Calculations on vacancy-mediated migration of tantalum in tetragonal iridium oxide (P4_2/mnm) (replacing iridium, with an iridium-site vacancy as its partner) with optB86b-vdW on r2SCAN geometries (remark: the same calculation in r2SCAN missed its lab check; a lower path may be missing) yield an activation energy of diffusion at a fixed vacancy concentration of 4.20 eV.
With PBE0-D3(BJ)/SMD//B3LYP-D4, we obtain for the reaction H2O + Ge(GeH3)2(OGeH3)2 → GeH4 + Ge(OH)(GeH3)(OGeH3)2 in aqueous solution (1 molar in pure water, molecules treated as undissociated, explicit solvent omitted) (remark: checked against only a few measurements) a reaction Gibbs energy ΔrG at 25 °C of -13.8 kJ mol⁻¹.
With B2GP-PLYP-D3(BJ)//ωB97X-D3(BJ), we obtain for gaseous Mg(NH2)(NHtBu) (name: amido(tert-butylamido)magnesium) (remark: not checked against measurements) an ionisation energy (vertical) of 7.76 eV, an AIE of 7.50 eV, an EA (adiabatic) of 0.23 eV and a first VDE of the corresponding monoanion of 0.81 eV.
With TASK on r2SCAN geometries, we obtain for GaAlAs2 (P-4m2) with C on 1.56% of the As sites (3.4×10²⁰ cm⁻³) (ordered alloy, periodic array of neutral dopants, at the undoped r2SCAN lattice, no spin-orbit coupling) (remark: the same calculation in HSE06 missed its lab check) a theoretical shift in band-gap energy when the undoped host is given as many holes, balanced by a uniform negative background charge of 0.007 eV, a m*h,opt of the undoped host at matched carrier density with jellium compensation of 0.465 mₑ and an unscreened intraband plasma energy ħω_p of the undoped host cell charged with an equal number of holes in jellium of 1.01 eV.
With r2SCAN, we obtain for a nearest-neighbor Al_Ti–H_i pair in antiferrodistortive STO (q = 0) (remark: such values missed their lab check) an initial-state O 1s core-level shift (CLS) in binding energy vs. pristine bulk, mean over 2 atoms 3.6 Å from the defect centre of -0.03 eV, an initial-state O 1s BE shift vs. pristine bulk (one atom, 3.8 Å from defect center) of -0.04 eV and an initial-state O 1s BE shift vs. pristine bulk (one atom, 4.9 Å from defect center) of 0.37 eV.
With PBEsol ΔSCF on r2SCAN+rVV10 geometries, we obtain for a C atom (bonded to 3 H and N; 4.9 Å above the adsorbate-free surface's top heavy atom; one of 2 alike) of intact adsorbed Hf(NEtMe)4 on bare (111) surface of cubic bixbyite In2O3 (coverage 0.56 × 10¹⁴ cm⁻²) (remark: its lab check passed, but had no case like this) a binding energy Eb of the carbon 1s level with respect to the vacuum level of the surface without adsorbates (calibrated to one measured line) of 290.64 eV.
With HSE06 on r2SCAN+rVV10 geometries, we obtain for defect-pyrochlore RbNbO3 (stress-free) (remark: not checked against measurements; the perovskite cell is probably only metastable; the defect-pyrochlore cell's phonons weren't tested) an excess energy over the perovskite form of -79.9 meV per formula unit.
With RPBE//rev-vdW-DF2, we obtain for the reaction Ni(CH3CH(CH3)NCHCHNC(CH3)CH3)(iPr-dad)* → Ni(iPr-dad)* + CH3CH(CH3)NCHCHNC(CH3)CH3* on Ni(111) (iPr-dad: 1,4-diisopropyl-1,4-diazabutadiene) (remark: close to its periodic image, so may depend on the cell's size; the saddle has no imaginary mode on a rigid slab) a barrier height from the adsorbed reactant to the transition state of 1.00 eV.
Calculations on SiMe3(OMe) adsorbed on bare monoclinic ZrO2(-111) (not dissociated, surface concentration 0.75E14 cm-2) with HSE06-D3//r2SCAN+rVV10 (remark: not checked against measurements; at best metastable, as a reacted form is lower in r2SCAN+rVV10) yield an electronic adsorption energy ΔE_ads, exothermic negative of -1.42 eV.
Calculations on V_O near the interface of HfO2/SiO2 on Si0.75Ge0.25(001) pseudomorphically strained to Si (2.6 Å into the amorphous SiO2 from interface 1, the upper (001) face of Si0.75Ge0.25 against SiO2, total charge 0, reaction: among the atoms of Si-Si + H2O, a step that breaks Si-H and O-H and forms Si-H and O-H) with r2SCAN + harmonic transition-state theory (remark: one path at one site in one model; a more direct path may be much lower; only H's modes are counted; no tunnelling; not checked against measurements) yield a forward kinetic isotope effect, kH/kD, at 125 °C of 1.1, a forward kinetic isotope effect, kH/kD, at 400 °C of 1.2, a hydrogen-to-deuterium isotope effect on the backward reaction rate at 125 °C of 1.1 and a hydrogen-to-deuterium isotope effect on the backward reaction rate at 400 °C of 1.2.
With PBEsol, we obtain for Ge self-diffusion along the Σ9 (221)[1-10] symmetric tilt grain boundary in diamond-cubic Ge (defect charge 0) (remark: not checked against measurements) an Arrhenius activation energy for diffusion along [1-10], including any point-defect formation term of 2.48 eV and an Arrhenius activation energy for diffusion along [11-4], including any point-defect formation term of 2.82 eV.
Calculations on the aqueous cleavage of the Sn-O bond of Sn(OH)3-OZn(OH)(H2O)2 (a cluster model of an oxide of In, Ga, Zn or Sn, such as IGZO or ITO) by oxalic acid (3 additional explicit water molecules, 1 M etchant, alternative to the lowest pathway found, incoming group binds to the metal first) with ωB97M-V/SMD//B3LYP-D4 (remark: this method missed its lab check; the metal has fewer neighbors than in many solids, so may react far more easily than its film; the metal may hold too few waters; ωB97M-V's barriers on metals are below measured ones; forms with a further bridge, which can be much lower, were left out) yield a ΔG‡ at 25 °C (maximum rise in G from the reactants or any prior minimum) of 47.1 kJ mol⁻¹.
With harmonic transition-state theory on r2SCAN+rVV10//rev-vdW-DF2, we obtain for the loss of one Cl atom from adsorbed MoCl4 to the Mo(321) surface, leaving MoCl3* and Cl*, at an aluminum precoverage of 5.4 atoms per nm² (1.11 nm² of surface per periodic cell) (remark: the same calculation in rev-vdW-DF2 missed its lab check on clean surfaces' barriers; may be too fast, as any rise to the separated fragments isn't counted) a log10 of the reactive sticking coefficient at 300 °C of 0.0.
Calculations on a N3≡Ga• dangling bond near the SiO2/GaN polar-face interfaces (0.7 Å into the GaN from interface 1, the Ga face, (0001), of GaN against SiO2, total charge 0, reaction: Ga• + HCl → Ga-Cl + H) with HSE06 (remark: one path at one site in one model; the released atom ends up bonded, not free; an end point may not be fully relaxed; the path dips below its start; not checked against measurements) yield an energy change of the reaction (products minus reactants) of 0.52 eV.
With r2SCAN+rVV10, we obtain for a wurtzite Al0.67Sc0.33N(0001) film sandwiched between two Pt(111) electrodes under short-circuit boundary conditions (8 cation planes thick, ordered alloy with zigzag chains of the rarer cation, fcc Pt strained to fit the film, single domain, with In in place of all the outermost cations at its top interface, polarized away from the top interface, at the interface that the polarization points away from) (remark: not checked against measurements; an interface reacted) a number of contacts from film N to electrode Pt, normalized by interface area of 14.5 per nm², a shortest N(film)–Pt(electrode) distance of 1.97 angstrom, a mean contact distance between the film's nitrogen and the electrode's platinum atoms of 2.01 angstrom, a number of contacts from film In to electrode Pt, normalized by interface area of 7.2 per nm², a shortest In(film)–Pt(electrode) distance of 3.06 angstrom and a mean contact distance between the film's indium and the electrode's platinum atoms of 3.13 angstrom.
With rev-vdW-DF2, we obtain for the dissociation of NbCl5* into NbCl4* and Cl* on the Si-terminated NbSi2(10-12) surface precovered with 13.7 Si atoms/nm² (1.53 nm² of surface per periodic cell) (remark: this method missed its lab check on clean surfaces' barriers; a ligand has nearly left the adsorbed molecule; the layer has a lower arrangement that the search missed; the surface itself rearranges) a barrier height from the adsorbed reactant to the transition state of 0.11 eV.